PBEsol predicts that Ta2Pt2SiGe in Pm has a formation energy per atom of -0.49 eV/atom.
SevenNet-l3i5 (machine-learned potential) predicts that Au₁₅Pt in No. 187 has a formation energy per atom of 0.02 eV/atom.
r2SCAN gives Ni₃FeMn₂ in No. 123 (remark: doubtful: it includes the strain energy of another functional's geometry) a formation energy per atom of 0.02 eV/atom.
rSCAN predicts that Zn₂SeTe in No. 59 (remark: doubtful: it includes the strain energy of another functional's geometry) has a formation energy per atom of -0.35 eV/atom.
r2SCAN+D3(BJ) gives Ga₂CuSiO₆ in No. 187 a formation energy per atom of -1.82 eV/atom.
WC gives AlNb₂C MAX phase in No. 194 (remark: doubtful: it includes the strain energy of another functional's geometry) a formation energy per atom of -0.60 eV/atom.
WC gives Zr₂CaSrO₆ in No. 123 (remark: doubtful: it includes the strain energy of another functional's geometry) a formation energy per atom of -3.28 eV/atom.
r2SCAN gives In3Sc2P5 in R-3m a formation energy per atom of -0.64 eV/atom.
PBEsol gives Sn₄CdMgO₆ in No. 6 a formation energy per atom of -1.40 eV/atom.
AM05 predicts that Fe3Pd4Si in I4/mmm (remark: not the ground state; doubtful: it includes the strain energy of another functional's geometry) has a formation energy per atom of -0.14 eV/atom.
PBEsol predicts that AgCoBa₂N in No. 123 has a formation energy per atom of -0.41 eV/atom.
PBEsol gives MnBeS₂ in No. 122 a formation energy per atom of -0.80 eV/atom.
SevenNet-l3i5 (machine-learned potential) gives In₄AuCo₂Ti₄ in No. 10 a formation energy per atom of -0.35 eV/atom.
LDA gives BaLa5Se8 in I-4 (remark: doubtful: it includes the strain energy of another functional's geometry) a formation energy per atom of -2.05 eV/atom.
optB86b-vdW gives AlW₂C in No. 194 a formation energy per atom of -0.01 eV/atom.
PET-OMat-S (machine-learned potential) gives Ni₄PtCoW₆ in No. 38 a formation energy per atom of 0.03 eV/atom.